Computed values

formula & method & valence offset (film less substrate) [eV] & conduction offset (film less substrate) [eV] \\
\hline
film of Fm$\bar{3}$m KCl(100) on I$\bar{4}$3m Ca$_{4}$Al$_{6}$O$_{13}$(100) & r2SCAN+rVV10 with HSE06 band edges & -1.11 & -0.113 \\
film of P4/nmm ThOSe(001) on F$\bar{4}$3m GaAs(100) & r2SCAN+rVV10 with HSE06 band edges & -1.39 & -1.38 \\
Fd-3m La2Zr2O7(110) on Fm-3m LiI(100), fit 2 & r2SCAN+rVV10 with HSE06 band edges & -1.04 & -0.460 \\
film of Fm$\bar{3}$m MnSe(100) on R$\bar{3}$m Ba$_{2}$NF(10$\bar{1}$4) & r2SCAN+rVV10 with HSE06 band edges & 1.25 & 1.61 \\
film of F$\bar{4}$3m ZnTe(100) on P4/nmm CaHCl(001) & r2SCAN+rVV10 with HSE06 band edges & 2.46 & -0.427 \\
film of F$\bar{4}$3m BN(110) on Fm$\bar{3}$m LiF(100) & r2SCAN+rVV10 with HSE06 band edges & 2.64 & -3.41 \\
film of Pa$\bar{3}$ RuTe$_{2}$(100) on P6$_{3}$mc BeO(11$\bar{2}$0) & r2SCAN+rVV10 with HSE06 band edges & 2.86 & -6.03 \\
I4/m XeIF7(110) on Cm AlGa3N4(010) [wurtzite (11-20)], fit 2 & r2SCAN+rVV10 with HSE06 band edges & -2.22 & -1.26 \\
Pmn21 Cu2ZnSiS4(010) on Fm-3m MgO(100) & r2SCAN+rVV10 with HSE06 band edges & 0.405 & -3.59 \\
P42/nmc HfO2(101) on Cmce LaOS(110) & r2SCAN+rVV10 with HSE06 band edges & -3.83 & -0.0384 \\
film of Fm$\bar{3}$m Rb$_{2}$Te(110) on F$\bar{4}$3m InP(110) & r2SCAN+rVV10 with HSE06 band edges & -0.741 & 0.398 \\
film of R$\bar{3}$c Al$_{2}$O$_{3}$(0001) on P$\bar{3}$m1 BaMg$_{2}$Bi$_{2}$(0001) & r2SCAN+rVV10 with HSE06 band edges & -5.07 & 2.56 \\
film of P$\bar{3}$m1 SnS$_{2}$(0001) on R$\bar{3}$m Sr$_{3}$V$_{2}$O$_{8}$(0001) & r2SCAN+rVV10 with HSE06 band edges & -1.20 & -4.15 \\
film of Fm$\bar{3}$m Ar(110) on Pm$\bar{3}$m BaSnO$_{3}$(110), fit 2 & r2SCAN+rVV10 with HSE06 band edges & -3.50 & 4.32 \\
film of P4/nmm AgLaOS(001) on Pbcn AlTaO$_{4}$(010) & r2SCAN+rVV10 with HSE06 band edges & 1.87 & -0.724 \\
Pm-3m BaZrO3(110) on Pnma LaLuO3(001) & r2SCAN+rVV10 with HSE06 band edges & -0.333 & -2.21 \\